{"formula": "rhombohedral LiNbO3", "sg": "No. 161", "case": "Gd-for-Li substitution (Gd_Li)", "xc": "DD-RSH-CAM", "ZPL (h⁺ capture at q = +1) [eV]": 5.10, "lattice relaxation energy for hole capture by the +1 charge state [eV]": 0.80, "average phonon energy for hole capture in charge state +1 [meV]": 84, "lower bound on the Huang–Rhys factor S for hole capture in charge state +1": 9.5, "classical barrier height E_b for nonradiative h⁺ capture at q = +1 [eV]": 5.81, "photoluminescence peak energy for radiative recombination of a valence-band hole with the defect in charge state +1 [eV]": 4.30}
{"formula": "P diffusion along the symmetrical [1-10] tilt boundary (Σ = 3, (111) boundary plane) in face-centred cubic Ir", "xc": "RPBE", "remark": "the same calculation in r2SCAN missed its lab check", "diffusion barrier of the P_IrV_Ir pair along [1-10] [eV]": 1.47, "diffusion barrier of the P_IrV_Ir pair along [11-2] [eV]": 1.47}
{"formula": "atomic Cl adsorbed on Si-terminated CoSi2(111) precovered with 0.7 iPr-dad per nm²", "case": "1.49 nm² cell, iPr-dad: 1,4-diisopropyl-1,4-diazabutadiene", "xc": "optB88-vdW//rev-vdW-DF2", "remark": "the same calculation in rev-vdW-DF2 missed its lab check on clean surfaces; the clean surface's cell may differ in width", "change in E_ads with respect to the pristine surface (positive = less strongly bound) [eV]": -0.13}
{"formula": "carbon-depositing step CC(O)O* → CO2* + C* on the (111) face of platinum", "xc": "RPBE//rev-vdW-DF2", "remark": "not checked against measurements", "surface reaction energy ΔE, each adsorbate in its own cell [eV]": -0.91}